DFT results

Compound	Space group	Case	Functional	Energy relative to the R3m phase [meV atom⁻¹]
6H-carborundum	P6₃mc, hexagonal	relaxed from P63mc polymorph 2	PBE	-0.02